First-principles data

At the r²SCAN level, Rh3Sn2Sb in P-62m shows a net spin moment of 0.00 Bohr magnetons per atom. According to r²SCAN, AuCrPdV in I-4m2 has a K0 of 146 GPa. At the r2SCAN, from the optical spectrum level, CaPtSi in P213 shows a free-carrier plasma frequency ωp of 2.86 eV. According to r2SCAN+U, LiMgCr(PO4)2 in Cm (temperature: 300) has a four-phonon scattering fraction for heat-carrying modes at 300 K from the Boltzmann transport equation with r2SCAN+U of 6.1 % and a phonon mean free path at 50% cumulative lattice thermal conductivity at 300 K (BTE, r2SCAN+U) of 38.1 nm. At the r²SCAN level, Cs₃IS₄SiSr in P2₁ shows a K0 of 10 GPa. At the r²SCAN level, LiNi6O7 in R-3 shows a shear modulus μ of 93 GPa and a Young's modulus of 242 GPa. At the r2SCAN+rVV10 level, As₆Cs₅F in P-6m2 shows a shear modulus μ of 9 GPa and a Young's modulus of 22 GPa. At the r2SCAN+rVV10 level, AsCsGaSb₃ in Pnma shows a volume per atom of 32.7 Å³ per atom. According to r²SCAN, the (0001) surface of Ti5CdB8 in P-6m2 has a surface energy of 1.62 J/m2. According to HSE, F₅ORbRu in P1 has a calculated Eg of 2.22 eV. According to r²SCAN, ordered TcGa₀.₅Al₀.₅Si in P4mm has a volume per atom of 13.4 Å³ per atom. According to r²SCAN, the (10-11) surface of Li2Hg in P6222 has a WF of 2.77 eV. According to r2SCAN+rVV10, FKO in I4mm has a net spin moment of 0.00 Bohr magnetons per atom. According to r2SCAN+rVV10 with independent particles and HSE06's gap, MgP₄Te in P2₁ has a variation of the optical absorption onset with polarisation of 1.67 eV, a high-frequency dielectric constant ε∞ in the independent-particle approximation of 8.61, a maximum theoretical power conversion efficiency (PCE) of a solar absorber layer 500 nm thick of 20.2 % and an α at λ = 589 nm of 3.03 per μm. At the r2SCAN+rVV10 level, AgCuGa₂Se₂Te₂ in C2 shows a net spin moment of 0.00 Bohr magnetons per atom. According to r2SCAN+rVV10, In2BiP in I-42d has a volume per atom of 31.0 Å³ per atom.